We ran LDA on HfZrF8 in C222 and found that its formation energy per atom is -4.10 eV/atom.

We ran PW91 on NbMoGa10 in R-3 (remark: doubtful: it includes the strain energy of another functional's geometry) and found that its formation energy per atom is -0.10 eV/atom.

When Ni2WSb in Fm-3m is calculated with r²SCAN (remark: doubtful: it includes the strain energy of another functional's geometry), the formation energy per atom is 0.43 eV/atom.

When LaTiSbO6 in P312 is calculated with r²SCAN (remark: doubtful: it includes the strain energy of another functional's geometry), the formation energy per atom is -2.90 eV/atom.